DFT results

Calculations on the hcp Ru(0001) / 4 atomic planes of W2N (fcc metal with ordered N in half of its octahedral holes)(001) / hcp Ru(0001) junction (stack listed bottom to top, 15:5:15 surface unit cells, maximum strain 2.4%, twist between close-packed rows of successive crystals 4° then 4°) with DFT (PBEsol) (remark: the same calculation in r2SCAN missed its lab check; an idealized interface; a layer is distorted or partly rebuilt; a lower structure may exist) yield a work of adhesion W_ad between the bottom Ru layer and the W2N of 4.98 J m-2.
With RPBE, we obtain for the hcp Ru(0001) / 3 atomic planes of N-terminated rock-salt TiN(111) / hcp Ru(0001) junction (listed from the bottom up, matched at 9:7:9 surface cells, strained by up to 1.6%, each crystal's close-packed rows turned from the last one's by 19° then 19°) (remark: the same calculation in r2SCAN missed its lab check; an idealized interface) a work of adhesion W_ad between the bottom Ru layer and the TiN of 2.24 J m-2.
Calculations on the N-terminated rock-salt TaN(111) / C54 TiSi2(001) junction (lowermost crystal listed first, lattice-matched at 7:3 surface cells with up to 0.3% strain, close-packed rows rotated in plane by 18° from the preceding crystal's, axes a, b, c in order of increasing length) with r2SCAN meta-GGA (remark: this method missed its lab check; an idealized interface; a layer is distorted or partly rebuilt; counted to the lower form of the bare face) yield an adhesion energy of TiSi2 on TaN of 1.51 J m-2.